{"formula": "V5C2", "sg": "C2/c", "case": "interstitial Li", "xc": "r²SCAN", "interstitial lithium binding energy [eV]": -3.50, "voltage on addition of one Li atom [V]": -3.50, "V(host + one Li atom) − V(host) [Å³]": 8.4, "M_tot(host cell + one Li atom) − M_tot(host cell) [μB]": 0.00}
{"formula": "Ti2NbGe2", "sg": "P4/mbm", "case": "interstitial Li", "xc": "r²SCAN", "interstitial lithium binding energy [eV]": -2.00, "voltage on addition of one Li atom [V]": -2.00, "V(host + one Li atom) − V(host) [Å³]": 13.5, "M_tot(host cell + one Li atom) − M_tot(host cell) [μB]": 0.00}
{"formula": "Ca2Nd2FeNb3O14", "sg": "P2/c", "case": "Li_i", "xc": "r²SCAN+U", "remark": "4f moments left out", "interstitial lithium binding energy [eV]": 1.05, "voltage on addition of one Li atom [V]": 1.05, "V(host + one Li atom) − V(host) [Å³]": 7.3, "M_tot(host cell + one Li atom) − M_tot(host cell) [μB]": 1}
{"formula": "HfZr5N5", "sg": "C2/m", "case": "interstitial Li", "xc": "r²SCAN", "interstitial lithium binding energy [eV]": -3.27, "voltage on addition of one Li atom [V]": -3.27, "V(host + one Li atom) − V(host) [Å³]": 7.9, "M_tot(host cell + one Li atom) − M_tot(host cell) [μB]": 0.00}